elemental silicon-I was studied in HSE06, where its Si–Si distance to the 4 nearest Si neighbors equals 2.35 angstrom and its k_stretch(Si–Si) for the 4 closest Si atoms equals 8.1 eV/Å².